Calculated properties

Within HISS, the Si_C defect in 3C-SiC (spin state with total moment 1 μB for defect charge +1 and 0 μB for defect charge 0) (remark: such values missed their lab check) is found to have an emission bandwidth at 0 K for electron capture by a center of charge +1 of 0.46 eV.

Within DD-r²SCAN, the Pd_Ga defect in β-Ga2O3 (on Ga bonded to 6 O at 2.00 Å on average, magnetization 0 μB per cell at charge +1 and 1 μB per cell at charge 0) (remark: such values missed their lab check) is found to have an emission bandwidth at 0 K for electron capture by a center of charge +1 of 0.60 eV.